Calculated properties

1. hexagonal CoCu6Ni (space group P-6m2): SCAN density of states within about 0.2 eV of the Fermi level 0.454 states/eV per atom, largest spin moment on one atom 1.961 μB
2. tetragonal Bi2Sc2SeTe (space group P4mm), +1% biaxial strain parallel to (100): LDA density of states within about 0.2 eV of the Fermi level 0.183 states/eV per atom
3. cubic Al2La6NO (space group Fm-3m): M11-L (remark: doubtful) density of states within about 0.2 eV of the Fermi level 0.478 states/eV per atom
4. orthorhombic As4Sc5Se (space group Immm): r2SCAN density of states within about 0.2 eV of the Fermi level 0.199 states/eV per atom
5. rhombohedral SbSc2Se (space group R-3m), -3.6% equibiaxial strain in (11-20), other strain components zero: LDA density of states within about 0.2 eV of the Fermi level 0.472 states/eV per atom, mean Fermi velocity 5.006 10⁵ m/s
6. trigonal C5Si2Ta2Ti (space group P3m1): HSE06 density of states within about 0.2 eV of the Fermi level 0.173 states/eV per atom
7. tetragonal Ag2CuGeSe4 (space group I-4): r2SCAN density of states within about 0.2 eV of the Fermi level 0.684 states/eV per atom
8. monoclinic BIn3N2Sb2 (space group Pm): HSE06+D3(BJ) density of states within about 0.2 eV of the Fermi level 0.136 states/eV per atom